DFT results

r2SCAN predicts that Dy10GeSi9O34 (Cm) (remark: 4f moments left out) has a net magnetic moment of 0.0 μB per atom.

PBEsol predicts that the (20-23) surface of TaNi2Be (P63/mmc) (no spin) has a surface energy of 2.9 J/m².

HSE06 (on a learned potential's structures, which DFT didn't relax again where its forces were small, with any size correction from that potential's own relaxations, and in HSE06's lattice) gives rhombohedral MgNiO2 (R-3m) (ion: O, by: vacancy, directions: 1) (remark: here with no correction for the supercell's size) a migration barrier for O by vacancies along the easiest path, by HSE06 of 1.95 eV.

r2SCAN predicts that orthorhombic KTa11B4Bi2 (Pmmm) has a formation energy of -0.4 eV per atom.

r2SCAN gives trigonal Ti4Hg2InC3 (P3m1) a density of 8.43 g/cm³, a cohesive energy of 5.17 eV/atom and a states at Fermi level of 0.326 per eV per atom.

the study of doping limits (r2SCAN+rVV10, against HSE06's band edges) predicts that orthorhombic ordered CdTe0.75S0.25 (Pmm2) has a n-type doping limit below the conduction-band bottom of -0.49 eV and a p-type doping limit above the valence-band top of -0.22 eV.

r2SCAN, for its lowest face predicts that NaGd2Os5Si5 (P4/nmm) has a surface energy of 0.24 J/m² and a work function of 1.80 eV.

r2SCAN gives rhombohedral Y4HfN5 (R-3m) a shear modulus of 137 GPa and a Young's modulus of 330 GPa.

r2SCAN+rVV10 predicts that monoclinic Ti13W2O32 (C2) has a volume of 11 Å³ per atom.

r2SCAN predicts that monoclinic Zn3AsTe2 (Cc) has a net magnetic moment of 0.0 μB per atom.

r2SCAN predicts that trigonal Mg63Zn8GeN48 (P3) has an energy above competing phases of 71 meV/atom.

r2SCAN gives monoclinic CsBiO2 (C2/c) a shear modulus of 12 GPa and a Young's modulus of 31 GPa.

r2SCAN gives the (201) surface of cubic BaCuSi (P213) (remark: on (201)) a barrier to splitting gaseous NH3 in r2SCAN of 0.00 eV.

r2SCAN+U gives orthorhombic CaNi2O3(O2) (Pmmn) a largest atomic moment of 0.97 μB, a magnetisation of 0.00 T and a lead of parallel spins over the best other order of -9 meV per magnetic atom.

PBEsol gives Ta6In3C4 (P-6m2) a formation energy of -0.5 eV per atom.

r2SCAN+rVV10 predicts that the (010) surface of monoclinic BaRh2Bi2 (P21/m) has a surface energy of 0.9 J/m².